Simulation summary

Compound, Space group, Theory, Remark, Mixing enthalpy with respect to Pmm2 Tl2LiAgBr2Cl2 and Pmm2 Tl2LiAgI2Cl2 [meV/atom]
Tl2LiAgIBrCl2, "Pmm2, No. 25", GGA-PBEsol, doubtful: the cell and its end members may not have kept one structure, -3.898